First-principles data

1. MgSiP2 (Pna21, orthorhombic): r2SCAN+rVV10 theoretical density 2.28 g/cm^3, formation energy with respect to competing phases -74 meV/atom, cohesive energy of the solid 3.96 eV per atom [experiment: MgSiP2 (chalcopyrite, I-42d): density 2.296 g/cm³ (X-ray)]
2. chalcocyanite (CuSO4): r2SCAN+rVV10 theoretical density 3.97 g/cm^3, formation energy with respect to competing phases -73 meV/atom, cohesive energy of the solid 4.37 eV per atom [experiment: density 3.89 g/cm³ (chalcocyanite, calculated from the cell, X-ray cell), cohesive energy 2385.2 kJ/mol (298.15 K, atomisation enthalpy at 298 K)]